compound & system & method & remark & result \\
\hline
Ni(CH₃N(CH₂)CH₂CH₂N(CH₃)CH₃) on the Ni/Si-terminated NiSi(111) surface & - & optB88-vdW//rev-vdW-DF2 & the same calculation in rev-vdW-DF2 missed its lab check & ΔE_form (ref. Ni(s), CH₄(g), NH₃(g), H₂(g)) 3.26 eV \\
fluorine incorporated in place of oxygen in an amorphous In-Ga-O network (In-to-Ga ratio of 1 to 1) & at an O site originally bonded to Ga at 1.84 Å, Ga at 1.86 Å, In at 2.08 Å, Fermi level at the conduction band minimum, against ½F2 and ½O2 & r2SCAN meta-GGA & a learned potential made the glass; not checked against measurements; one site in one model; includes a lasting rearrangement of the glass & formation energy at charge -1 1.88 eV \\